Simulation summary

- Ag2AuGaF6 in C2/m: r2SCAN meta-GGA (remark: doubtful: two programs disagree under PBEsol) theoretical Eg^dir 1.726 eV
- ordered CdS0.5Te0.5 in Pmn2_1, at p = 2 GPa: HSE06 hybrid DFT theoretical Eg^dir 1.310 eV
- trigonal AgC2N3 in P3121, +2.25% shear strain between [0001] and [11-20]: HSE06 hybrid DFT theoretical Eg^dir 4.663 eV
- Li2TlGaTe4 in I-4, uniaxial strain ∥ [001]: +2%, transverse dimensions constant: mBJ theoretical Eg^dir 1.501 eV
- Zn2Pb3Te5 in I-4m2, using the Zn2Hg3Te5 cell parameters: r2SCAN meta-GGA theoretical Eg^dir 0.209 eV
- ordered Mg0.75Zn0.25O in Pmm2, at p = 4 GPa: r2SCAN meta-GGA theoretical Eg^dir 3.677 eV
- Ag3NbSe2Te2 in Cmm2: GW (G0W0@r2SCAN) theoretical Eg^dir 2.528 eV
- NaAgHgGeSSe3 in P1: DSH+SOC theoretical Eg^dir 1.607 eV